DFT results

Sc₅GeTe₅ in #2, point defect I_Te (site 3 of 3), 1 in 15 / BEEF-vdW / electronic density of states near the Fermi level (within about 0.4 eV): 0.384 states/eV per atom
Ni₁₀Pd₄CoFe in #12 / HSE06 hybrid DFT (remark: doubtful: it includes the strain energy of another functional's geometry) / formation energy: -0.08 eV/atom
Co₂ZrMg in #225 / r2SCAN meta-GGA / a-axis lattice constant: 6.125 Å / ρ: 6.745 g/cm³ / mean nearest-neighbour distance: 2.652 Å / minimum distance between any two atoms: 2.652 Å
gold, point defect Y_Au, 1 in 27 / r2SCAN meta-GGA (remark: doubtful) / ΔE_sub: -2.45 eV
VRu3 in P63/mmc, (10-10) surface, 9.3 Å film / HISS / work function φ: 4.50 eV
In₄Mg₆Ca in #187, point defect V_Mg⁰ (11-fold site), 33-atom cell, from the pure elements / DFT-LDA (remark: doubtful: it includes the strain energy of another functional's geometry) / ΔE_f: 0.97 eV
ZrHf₂S₄Se₂ in #8 / HSE06+D3 / V/N: 23.9 Å³ per atom
Zn₄Cu₄Ca(101) slab in #87, 7.6 Å film / r2SCAN meta-GGA / E_surf: 1.24 J m-2
Hf2FePtSb2 in I-42d, (110) surface, 10.9 Å film / r2SCAN meta-GGA / electron affinity (EA): 4.02 eV
Na2CdSnO4 in P2/m, neutral Na vacancy (site 1 of 2), 32-atom cell / r2SCAN+D3(BJ) / theoretical largest E_g near the Fermi energy: 2.010 eV / theoretical electronic gap between occupied and empty levels: 0.000 eV
Pd₂CoFeAsP in #24 / r2SCAN meta-GGA / average bond length from As to its 5 closest atoms: 2.308 Å
PdLa₂As in #63, point defect V_Pd⁰, 32-atom cell, from the pure elements / DFT (PBEsol) / ΔE_f: 1.69 eV
In₂PdPt₂Zr₃Mg(010) slab in #38, 13.1 Å film / HSE06 hybrid DFT (remark: doubtful: it includes the strain energy of another functional's geometry) / E_surf: 1.83 J m-2
BiAg₂NaBr₆ in #146 / r2SCAN meta-GGA / a-axis lattice constant: 7.267 Å / unit cell dimension c: 19.81 Å
cadmium oxide, slab cut parallel to the (101) plane, about 10 Å thick / HSE06 hybrid DFT / theoretical direct band gap: 2.165 eV
AlHfC₂ in #123, point defect V_Hf⁰, 32-atom cell / MS-PBEl / electronic density of states near the Fermi level (within about 0.4 eV): 0.512 states/eV per atom
NaHCN₂ in #57 / HISS / theoretical largest E_g near the Fermi energy: 6.137 eV / theoretical electronic gap between occupied and empty levels: 6.137 eV
Ba3Hf2ZrO9 in P-3m1, Nb substituting for Hf, 1 in 6 / HSE06 hybrid DFT / theoretical largest E_g near the Fermi energy: 3.589 eV / theoretical electronic gap between occupied and empty levels: 0.714 eV / net spin magnetisation per cell: 1 Bohr magnetons / largest local spin magnetic moment μ_spin: 0.676 Bohr magnetons
orthorhombic bismuth metasilicate in #36, point defect Ge_Si, 1 in 4 / DFT (PBEsol) / theoretical largest E_g near the Fermi energy: 2.615 eV / theoretical electronic gap between occupied and empty levels: 2.615 eV
Mg2Pb3S5 in C2/m, Bi substituting for Mg, 1 in 6 / BEEF-vdW / ΔE_sub: 2.59 eV
scandium(III) sulfide(001) slab in #70, 21.8 Å film / r2SCAN+D3(BJ) / VBM depth below vacuum: 5.70 eV
SZO in #26 / SevenNet-0 (machine-learned potential) / formation energy: -3.26 eV/atom [expt.: SrZrO3 (Pnma): formation enthalpy = -1767.3 kJ/mol, or -3.6634 eV/atom (298 K)]
Pd₂Co(001) slab in #12, 11.9 Å film / HSE06 hybrid DFT / electronic density of states near the Fermi level (within about 0.2 eV): 0.271 states/eV per atom / spin polarisation in the vicinity of the Fermi level: -24.75 % / largest local spin magnetic moment μ_spin: 2.455 Bohr magnetons
Au3In in Pm-3m, neutral In vacancy, 32-atom cell, Au-rich / PET-OMat-S (machine-learned potential) / ΔE_f: 0.11 eV
Cd₂OSe(100) slab in #36, 9.3 Å film / r2SCAN meta-GGA / E_surf: 0.56 J m-2
NiSc₇I₁₂ in #148, point defect Scᵢ⁰, 40-atom cell / r2SCAN meta-GGA / net spin magnetisation per cell: 3 Bohr magnetons / largest local spin magnetic moment μ_spin: 0.618 Bohr magnetons
NbMo2SiC4 in P3m1, As substituting for C (next to 3 Nb and 1 Si), 1 in 16 / DFT (PBEsol) / electronic density of states near the Fermi level (within about 0.4 eV): 0.487 states/eV per atom
Ni₂Se₃ in #167 / r2SCAN meta-GGA / a-axis lattice constant: 6.115 Å / unit cell dimension c: 16.03 Å
Zn₂Pd₃Ti in #123, point defect V_Pd⁰ (next to 4 Pd and 8 Zn), 24-atom cell / optPBE-vdW / electronic density of states near the Fermi level (within about 0.4 eV): 0.579 states/eV per atom / spin polarisation in the vicinity of the Fermi level: 2.15 % / net spin magnetisation per cell: 1.857 Bohr magnetons / largest local spin magnetic moment μ_spin: 0.363 Bohr magnetons
Mo₃W₅(101̄0) slab in #155, 6.1 Å film / r2SCAN meta-GGA / work function φ: 4.46 eV
AlMn₃Cr₂(110) slab in #123, 4.0 Å film / DFT (PBEsol) (remark: doubtful) / electronic density of states near the Fermi level (within about 0.2 eV): 0.726 states/eV per atom / spin polarisation in the vicinity of the Fermi level: -15.77 % / largest local spin magnetic moment μ_spin: 2.452 Bohr magnetons
NiCuYBaO₅ in #99, point defect Fe_Cu, 1 in 4 / HSE06 hybrid DFT / electronic density of states near the Fermi level (within about 0.4 eV): 0.104 states/eV per atom / spin polarisation in the vicinity of the Fermi level: 99.18 % / net spin magnetisation per cell: 7 Bohr magnetons / largest local spin magnetic moment μ_spin: 3.878 Bohr magnetons